Calculated properties

In4SnTe7 (space group No. 164), at the lattice parameters of SnSb4Te7 / LDA / theoretical band gap 0.00 eV
Pt2MnSe6 (space group No. 12), ferromagnetic (010) sheets with alternating magnetization / rev-vdW-DF2 / largest spin moment on one atom 2.963 μB / energy relative to the ferromagnetic start 9.79 meV per Mn atom
CdPb6STe6 (space group No. 160), under biaxial strain of -1% in the (0001) plane / r2SCAN / energy relative to the unstrained cell 1.434 meV/atom / mean in-plane stress, positive in tension -0.684 GPa
Sn2ZrS4Se2 (space group No. 8), uniaxial [010] strain of +2.4% / TASK / theoretical band gap 1.39 eV
SmKO2 (space group No. 166) / HSE06 / net moment 1.25 μB per atom
WTe2 (space group No. 187), under biaxial strain of -0.5% in the (0001) plane / r2SCAN / theoretical smallest direct gap 1.141 eV
YScO3 (space group Pnma) / r2SCAN / onset of strong absorption (10 per μm) 5.442 eV / reflectance at 589 nm 12.90 % / refractive index at 589 nm 2.121 / extinction coefficient at 589 nm 0.000 / refractive index at 193 nm 2.854
A15 Ta3Au (space group Pm-3n), -2% biaxial strain in the (111) plane / r2SCAN / theoretical band gap 0.00 eV [expt.: unstrained Ta3Au (A15, Pm-3n): band gap = 0 eV (a metal, no gap)]
CuGaO2 (space group Pna21), -0.8% uniaxial strain along [001] / PBEsol / energy relative to the unstrained cell 0.315 meV/atom / uniaxial stress, positive in tension -1.052 GPa
C7H5FO2 (space group No. 4) / r2SCAN+rVV10 / energy of formation -0.38 eV per atom
Ti6CuRhPt4 (space group Cmmm) / r2SCAN / volume 15.0 Å³ per atom
Ga2Au2Sn (space group P3m1) / r2SCAN / volume 21.3 Å³ per atom